S diffusion along the coincidence interface of Rh(111) with Al-terminated α-Al2O3(0001), lattices matched 3:1 by surface cells, in-plane rotation 30°, Al2O3 lattice strained to fit by -2.2% and -2.2%
functional: DFT-PBEsol
remark: the same calculation in r2SCAN missed its lab check; an idealized interface; the cell's two interfaces act on each other across the thin layer
migration barrier of the pair of substitutional S and a vacancy on Rh sites (along [-101]): 1.29 eV
migration barrier of the pair of substitutional S and a vacancy on Rh sites (along [1-21]): 1.29 eV
migration barrier of the S interstitial or interstitialcy (along [-101]): 0.83 eV
migration barrier of the S interstitial or interstitialcy (along [1-21]): 0.83 eV